Simulation summary

According to r²SCAN+rVV10, KLaPaS4 (space group #74) has a hole eff. mass (a direction) of 10 m_e.